Compound, Space group, Theory, Result
C19H17BrO2, P-1, r2SCAN+rVV10, mean atomic volume 9.8 A^3/atom
Rh7In3, C2/m, r2SCAN meta-GGA, E_form -0.22 eV/atom